Simulation summary

formula; system; functional; remark; result
Si (elemental silicon); substitutional Se, M_tot = 0 μ_B at q = +2, M_tot = 1 μ_B at q = +1; r²SCAN; -; "mass-weighted structural difference ΔQ = (Σ m_i ΔR_i²)^½ between charge states +2 and +1 0.40 amu^½ Å; largest atomic displacement between the +2 and +1 charge states 0.02 Å"
4H-carborundum; Ti dopant on a Si site adjacent to a C-site vacancy, hk configuration, C(h) and Si(k) sites, total magnetic moment 0 μ_B for q = 0 and 1 μ_B for q = -1; HSE; the spin is unsure; "mass-weighted structural difference ΔQ = (Σ m_i ΔR_i²)^½ between charge states 0 and -1 1.29 amu^½ Å; largest atomic displacement between the 0 and -1 charge states 0.11 Å"
monoclinic hafnium dioxide; Os dopant on a Hf site, M_tot = 2 μ_B at q = 0, M_tot = 1 μ_B at q = -1; r²SCAN; -; "mass-weighted structural difference ΔQ = (Σ m_i ΔR_i²)^½ between charge states 0 and -1 1.53 amu^½ Å; largest atomic displacement between the 0 and -1 charge states 0.12 Å"
β-trisilicon tetranitride; Re dopant on a Si site, M_tot = 2 μ_B at q = -5, M_tot = 1 μ_B at q = -6; DD-r²SCAN; an unsure charge correction; "mass-weighted structural difference ΔQ = (Σ m_i ΔR_i²)^½ between charge states -5 and -6 1.53 amu^½ Å; largest atomic displacement between the -5 and -6 charge states 0.09 Å"